At the rev-vdW-DF2//r²SCAN+rVV10 level, HfCp2Cl2 adsorbed on Si(100)-(2×1), with one OH and one H on each dimer, and every OH on the same side of the row (coverage 0.85 per nm², intact) (remark: not checked against measurements) shows an electronic adsorption energy ΔE_ads, exothermic negative of -0.77 eV.
At the RPBE-D3//r²SCAN+rVV10 level, adsorption system of HI on hydroxylated TiO₂(001) (anatase), 4.7 terminal OH nm^-2 (coverage 0.78 per nm², intact) (remark: not checked against measurements; the real surface's reconstruction is left out; at best metastable, as a reacted form is lower in r2SCAN+rVV10) shows an electronic adsorption energy ΔE_ads, exothermic negative of -0.39 eV.
At the rev-vdW-DF2//r²SCAN+rVV10 level, TiBr4 adsorbed on α-cristobalite SiO2(101) with 2.4 OSiMe3 and 2.4 OH per nm² (coverage 0.61 per nm², intact) (remark: not checked against measurements; distant slab atoms move, so it may depend on the cell's size; one of several forms of this termination) shows an electronic adsorption energy ΔE_ads, exothermic negative of -0.33 eV.
At the optB88-vdW//rev-vdW-DF2 level, cyclo[CH2CH2CH2CH2CH2CH2] adsorbed on Al-terminated γ-TiAl(110) (remark: the same calculation in rev-vdW-DF2 missed its lab check) shows an adsorbate binding energy (negative = attractive) of -0.48 eV and an energy of formation from CH₄(g) and H₂(g) of 3.34 eV.
According to rev-vdW-DF2, adsorbed AlHCl₂ on Al/Ni-terminated NiAl(110) (remark: this method missed its lab check) has an adsorbate binding energy (negative = attractive) of -1.92 eV and an energy of formation from Al(s), HCl(g) and H₂(g) of -3.58 eV.
At the rev-vdW-DF2 level, CH3C(CH3)NH adsorbed on N-terminated ε-TaN(10-11) (remark: this method missed its lab check) shows an adsorbate binding energy (negative = attractive) of -2.99 eV and a formation energy taking CH₄(g), NH₃(g) and H₂(g) as reference states of 0.14 eV.
At the CCSD(T)-corrected RPA+rSE//r²SCAN+rVV10 level, H2O adsorbed on diamond(100)-(2×1), with one H on each dimer atom (coverage 0.99 per nm², intact) (remark: not checked against measurements) shows an electronic adsorption energy ΔE_ads, exothermic negative of -0.12 eV.
At the rev-vdW-DF2//r²SCAN+rVV10 level, BuSH adsorbed on hydroxylated monoclinic ZrO2(-111), with 4.5 bridging OH per nm² (coverage 0.75 per nm², intact) (remark: not checked against measurements; at best metastable, as a reacted form is lower in r2SCAN+rVV10; a bond of the surface opens) shows an electronic adsorption energy ΔE_ads, exothermic negative of -0.98 eV.